First-principles data

Compound; Symmetry; System; Method; Remark; Result
gaseous CoCp(CO)(NCMe)⁻; -; doublet, in loosely held pieces, anion of: (acetonitrile)(carbonyl)(cyclopentadienyl)cobalt; ωB97X-D3(BJ); -; zero-point energy 3.714 eV
alpha-Al2O3; R-3c, #167; chlorine-for-oxygen substitution neighboring a germanium-for-aluminum substitution, most stable geometry for each charge state; DFT-HSE06; "the supercell may bias an open shell's anisotropy; not checked against measurements"; "lowest principal value of the elastic dipole (positive if it expands the crystal) (charge -1, Fermi level at the valence band top) 26.5 eV; middle principal value of the elastic dipole (positive if it expands the crystal) (charge -1, Fermi level at the valence band top) 44.8 eV; highest principal value of the elastic dipole (positive if it expands the crystal) (charge -1, Fermi level at the valence band top) 52.1 eV"
non-crystalline InGaZnO4; -; "Ga atom (bonded to 5 O; 3.28 Å from the defect) at an O vacancy with one H 3.5 Å away (charge -1; as H on metal; the missing O was bonded to 3 In and 1 Zn; the metals nearest to the vacant site are Zn at 1.5 Å, Zn at 1.7 Å, Zn at 1.8 Å, Zn at 2.4 Å and Zn at 3.2 Å)"; HSE06 on r2SCAN geometries; "such values missed their lab check; a learned potential made the glass; metals trap two of the electrons, and in HSE06 such forms are almost never as stable as charge +1; includes a lasting rearrangement of the glass"; quadrupole coupling C_Q of ⁷¹Ga -19.9 MHz
VN; P-6m2, #187; beryllium diffusion by exchange with a vacancy, on the V sublattice, in a pair with one V vacancy; DFT-r2SCAN; "not checked against measurements; a structure wasn't relaxed in its final electronic state"; solute-vacancy binding energy (positive if they attract) 1.34 eV
WF6 adsorbed on Si-terminated tetragonal WSi2(112) precovered with 4.8 CH3 per nm²; -; 1.24 nm² cell; r2SCAN+rVV10//rev-vdW-DF2; "the same calculation in rev-vdW-DF2 missed its lab check on clean surfaces; it binds differently on the clean surface"; change in adsorption energy from the clean surface (positive if weaker) 0.91 eV
acac ligand detachment from Ir(acac)3* to give Ir(acac)2* + acac* on Ir(211) with Al preadsorbed at 4.4 × 10¹⁴ atoms/cm²; -; 1.82 nm² cell, acac: acetylacetonate; harmonic transition-state theory on rev-vdW-DF2; "this method missed its lab check on clean surfaces' barriers; DFT didn't follow the whole path; may be too fast, as any rise to the separated fragments isn't counted"; "log10 of the forward rate constant in s⁻¹ (200 °C) 4.8; log10 of the forward rate constant in s⁻¹ (300 °C) 6.7; log10 of the forward rate constant in s⁻¹ (400 °C) 8.1; log10 of the reaction probability per collision from the gas (300 °C) 0.0"
polar orthorhombic (Pca2_1) Hf0.5Zr0.5O2, Si on 3.12% of cation sites, uncompensated O vacancies on 3.12% of O sites; -; zero stress, single Zr16Hf15SiO62 SQS, homogeneous polarization switching via Pbcm, O ions crossing the cation planes; DFT-PBEsol; "the same calculation in r2SCAN+rVV10 missed its lab check; real films switch at far lower fields"; "intrinsic coercive field from the path's steepest slope (forward) 16.8 MV/cm; intrinsic coercive field from the path's steepest slope (backward) 12.8 MV/cm"
zircon-type ZrSiO4; -; molybdenum at an interstitial site, using elemental reference phases for the atomic chemical potentials; DFT-HSE06; "a lower state may be missing; an unsure finite-size correction; a hybrid suits this metal reservoir poorly; not checked against measurements"; formation energy with Fermi level at valence band top (charge +6) -9.50 eV
unpassivated (110) face of rutile-structured SnO2; -; ordered monolayer of the alcohol C8H18O (R-OH → RO* + H*, R = octyl, H* on a surface anion), 2-molecule cell, 3.11 molecules/nm²; BEEF-vdW on rev-vdW-DF2 geometries; "this kind of calculation missed its lab check; sensitive to the slab's thickness; such changes were mostly too negative"; change in work function on coating (the step in the vacuum level, with no band bending) -1.15 eV
cubic BAs; -; lanthanum-for-boron substitution neighboring the boron vacancy, ground-state configuration along the migration path; DFT-PBEsol; not checked against measurements; "relaxation volume (charge -3, Fermi level at the valence band top) 25.4 Å³; relaxation volume (charge -3, Fermi level at the conduction band bottom) 28.8 Å³"
Cu2O; Pn-3m, #224; chlorine-for-oxygen substitution neighboring a chlorine-for-oxygen substitution, in the q = -2 charge state; DFT-r2SCAN; such values missed their lab check, which had only other elements; "initial-state Cu 2p binding-energy shift from the perfect crystal (one atom 1.2 Å from the defect's centre) -1.18 eV; initial-state Cu 2p binding-energy shift from the perfect crystal (one atom 1.7 Å from the defect's centre) -1.45 eV; initial-state Cu 2p binding-energy shift from the perfect crystal (one atom 1.8 Å from the defect's centre) -1.29 eV; initial-state Cu 2p binding-energy shift from the perfect crystal (one atom 3.0 Å from the defect's centre, the lower in value of 2 sorts there) -1.23 eV; initial-state Cu 2p binding-energy shift from the perfect crystal (one atom 3.0 Å from the defect's centre, the higher in value of 2 sorts there) -1.00 eV; initial-state Cu 2p binding-energy shift from the perfect crystal (one atom 3.1 Å from the defect's centre) -1.08 eV"
interstitial H in amorphous In-Zn oxide (In:Zn = 5:1); -; mean over sites; DFT-r2SCAN; "a learned potential made the glass; not checked against measurements; leaves out levels buried in the valence band, so may be too shallow; some of its traps are shallow in r2SCAN, and may ionise in a larger cell"; filled Kohn-Sham defect level relative to the conduction band minimum (charge -1, as a hydroxyl beside two trapped electrons) -0.01 eV
low-cristobalite SiO2(101) carrying 4.9 single (Q³) SiOH groups per 100 Å²; -; reaction O-H* + SiH2(NMe2)2 → O-SiH2(NMe2)* + HNMe2 (first ligand exchange), simulation cell of area 1.63 nm²; HSE06-D3(BJ)//r2SCAN+rVV10 with a CCSD(T) cluster correction; "not checked against measurements; other bonds change too"; "reaction energy (from the separated reactants to the separated products) -0.99 eV; reaction energy (from the separated reactants to the adsorbed products, before desorption) -1.73 eV; desorption energy of the gaseous product 0.74 eV"
clean Ru(0001) surface; -; one impact of a neutral 25 eV Kr atom, 0 K slab, normal-incidence trajectory whose line lies 0.77 Å from one Ru at the top and 1.30 Å from another Ru 2.0 Å under the top, taken at the projectile's force maximum; RPBE on r2SCAN geometries; "not checked against measurements; one trajectory, not a mean"; potential energy (relative to the slab at rest and the projectile far away) 13.77 eV
RuSi; Pm-3m; dissolved Ca, rich limits set by the pure elements or spontaneous vacancies, ignoring other compounds; PBEsol on r2SCAN geometries; "the same calculation in r2SCAN missed its lab check; may not be converged with the cell's size; this route is in doubt"; "equilibrium activation energy of diffusion by Ru vacancies, from its most stable site (Ru-rich) 7.71 eV; equilibrium activation energy of diffusion by Si vacancies, from its most stable site (Ru-rich) 2.61 eV; equilibrium activation energy of diffusion by Ru vacancies, from its most stable site (Si-rich) 4.95 eV; equilibrium activation energy of diffusion by Si vacancies, from its most stable site (Si-rich) 3.53 eV"
TaN(100) (cubic, clean, distorted); -; intact adsorbed thiophene, areal coverage of 0.65 per square nanometer; r2SCAN on r2SCAN+rVV10 geometries; "the thin slab distorts; the surface is metastable, as it has a lower form"; work function with the adsorbate 3.27 eV
Ir substituting for one Si atom in the first atomic plane of the Si-terminated (021) surface of TiSi2 in the C49 structure; -; cell axes ordered a < c < b; BEEF-vdW on rescaled rev-vdW-DF2 geometries; "the same calculation in rev-vdW-DF2 missed its lab check on pure metals; the real surface would probably be partly covered by its own adatoms"; "substitution energy (Ir taken from solid Ir, Si returned to solid Si) 0.59 eV; segregation energy (from the like site 5.4 Å deep, negative if this site is favored) -0.34 eV"
Ge–Si bond oxidation in GeH2(SiH3)-SiH3 (SiGe model cluster) by aqueous HO2⁻; -; 1 extra explicit H2O, 1 M etchant, multistep oxidation; ωB97M-V/SMD//B3LYP-D4; "this method missed its lab check; with so few waters the barrier may be far off; ωB97M-V's barriers for Ge and SiGe are far above those from measured etch rates"; "continuum solvation part of the Gibbs energy barrier at 25 °C 4.0 kJ/mol; zero-point part of the Gibbs energy barrier at 25 °C -3.8 kJ/mol; thermal enthalpy part of the Gibbs energy barrier at 25 °C -2.0 kJ/mol"
(0001) surface of β-Si3N4 bearing 6.0 OH and 6.0 NH per square nanometer; -; gain peak (mostly the symmetric C-H stretch of CH3 bonded to N) in the infrared difference spectrum (after less before, reacting groups only, field normal to the surface, 20 cm-1 line width) of the step O-H* + Hf(NMe2)4 → O-Hf(NMe2)3* + HNMe2, simulation cell of 1.5 nm²; r2SCAN+rVV10; "such values missed their lab check in r2SCAN+rVV10; the product may have lower forms"; harmonic wavenumber 2957 cm-1
amorphous In-Zn-O with In:Zn = 1:2; -; "O atom (bonded to 2 In and 2 Zn; 3.67 Å from the defect) at an O vacancy (charge +2; the missing O was bonded to 2 In and 2 Zn; nearest metals Zn at 2.2 Å, In at 2.5 Å, Zn at 2.6 Å, In at 2.6 Å and Zn at 3.3 Å)"; DFT-r2SCAN; "not checked against measurements; a learned potential made the glass; without the cell's charged background, about 0.2 eV higher per unit of positive charge; with the core hole its sign may differ"; "initial-state O 1s binding-energy shift (relative to its element's mean in the defect-free film) 0.40 eV; initial-state O 1s binding-energy shift (relative to the same atom without the defect) -0.03 eV"
InP; F-43m, #216; ordered substitutional alloy with Cd occupying 1/8 of the In sites, neutral In7CdP8 supercell, space group F-43m, uniaxial tension along [111], all other stress components relaxed; DFT-r2SCAN; -; "transverse strain (perpendicular to the load and to [1-10], at 1% tensile strain) -0.3 %; transverse strain (perpendicular to the load and to [1-10], at 2.5% tensile strain) -0.7 %; transverse strain (perpendicular to the load and to [1-10], at 5% tensile strain) -1.3 %; transverse strain (perpendicular to the load and to [1-10], at 7.5% tensile strain) -1.8 %; transverse strain (perpendicular to the load and to [1-10], at 10% tensile strain) -2.2 %; transverse strain (perpendicular to the load and to [1-10], at 12.5% tensile strain) -2.5 %"
layered hexagonal (held flat) AlN with Nd on 4.17% of the cation sites; -; stress-free, one quasi-random Al46Nd2N48 cell; r2SCAN+rVV10; not checked against measurements; "lattice constant a 3.323 Å; lattice constant c 4.228 Å"
rutile TiO2; P42/mnm; Ir on Ti's site, charge +1, spin 1, about D2h symmetry, nucleus: Ir with 6 O at 1.91 to 1.97 Å, part of the defect and with the most spin; DFT-HSE06; -; "net spin on the atom (in its Voronoi cell) 1.179 electrons; net s spin on the atom (in its PAW sphere) 0.066 electrons; net p spin on the atom (in its PAW sphere) 0.007 electrons; net d spin on the atom (in its PAW sphere) 1.198 electrons"
the reactant complex of the gas-phase protolysis NiCp2 + CH3SH → Ni(CH3S)Cp + CpH; -; triplet; ωB97X-D3(BJ); -; "H-C distance (bond that the reaction forms) 2.83 Å; H-C Mayer bond order (bond that the reaction forms) 0.00"
non-crystalline Ga2O3; -; Ga atom (bonded to 4 O at 1.79 to 1.87 Å), defect-free, melt-quenched sample 5; DFT-r2SCAN; "such values missed their lab check; a learned potential made the glass; the sign means little, as η is near 1"; "quadrupole coupling C_Q of ⁷¹Ga -15.3 MHz; field-gradient asymmetry η 0.93"
zinc-blende InAs; F-43m; Ni on In's site, neutral, 3 unpaired electrons; DFT-r2SCAN; the host's gap nearly or wholly closes in this functional; "on-site force constant of Ni (softest direction) 7.4 eV/Å²; on-site force constant of Ni (intermediate direction) 7.6 eV/Å²; on-site force constant of Ni (stiffest direction) 7.6 eV/Å²"
halite-structure MgO with 1 B on the Mg sublattice and 1 N on the O sublattice, 16 formula units per cell; -; minimum-energy configuration among those sampled, fully optimized, Cm symmetry, a ≤ b ≤ c in pseudocubic notation; r2SCAN+rVV10; this method missed its lab check; "soft-mode frequency along a 417 cm-1; soft-mode frequency along b 445 cm-1; soft-mode frequency along c 445 cm-1; soft-mode share of the ionic permittivity along a 0.15; soft-mode share of the ionic permittivity along b 0.10; soft-mode share of the ionic permittivity along c 0.10"
the reactant complex of the gas-phase ligand exchange Ir(EtCp)(cod) + AlCl3 → Ir(cod)Cl + Al(EtCp)Cl2; -; "singlet; cod: 1,5-cyclooctadiene"; ωB97X-D3(BJ); -; "Al-C distance (bond that the reaction forms) 4.61 Å; Al-C Mayer bond order (bond that the reaction forms) 0.00"
transition state in the aqueous oxidation of the Si-Ge bond of SiH2(GeH3)-GeH3 (a cluster model of SiGe) by Br2; -; "3 further explicit waters, etchant at 1 mol/L, one-step oxidation; at this point: Si-O forms, Ge-Br forms, Si-Ge breaks, Br-Br breaks and H transfer"; B3LYP-D4/C-PCM; -; "Si-Ge distance (bond to the leaving group) 2.613 Å; magnitude of the imaginary frequency 134 cm-1; Si-O distance (forming bond) 4.129 Å; angle between the forming bond and the bond to the leaving group 123 degrees"
Si(100)-(2×1):F with F–Si–Si–F dimers; -; "Al atom (in C4H10Al; bonded to 2 C, and to 2 F of the surface) of reacted AlEt3 (split into C4H10AlF (with F from the slab, on F) and C2H5 (on Si)), areal coverage of 0.85 per square nanometer"; r2SCAN on r2SCAN+rVV10 geometries; other products may be lower; "Bader charge of Al (ground state) 2.34 e; Bader charge of Al (with the core hole, counting its charge) 2.49 e; adsorbate's gain of Bader electrons with the core hole (which overstates the charge transfer) 0.20"
amorphous Ga-Zn-O with Ga:Zn = 1:5; -; "O atom (bonded to 1 Ga and 3 Zn; 3.10 Å from the defect) at interstitial H (charge -1; as H on metal; nearest metals Zn at 1.7 Å, Zn at 1.7 Å, Ga at 2.9 Å, Zn at 3.2 Å and Zn at 3.2 Å)"; DFT-r2SCAN; "not checked against measurements; a learned potential made the glass; usually not the lowest form at this charge; without the cell's charged background, about 0.2 eV higher per unit of positive charge; with the core hole its sign may differ"; "initial-state O 1s binding-energy shift (relative to its element's mean in the defect-free film) 0.68 eV; initial-state O 1s binding-energy shift (relative to the same atom without the defect) -0.04 eV"
La_Al substitutional defect in an Ru(0001)/amorphous Al2O3/Ru(0001) metal-insulator-metal stack; -; interface #1, 4.1 Å from the electrode's outermost atomic layer, in amorphous Al2O3, CN = 5 (O), 10.5×10¹³/cm²; LAK; "one site in one model; the defect moves or rebonds away from this site; not checked against measurements"; formation energy at the electrode's Fermi level (against double hcp La and fcc Al) -1.39 eV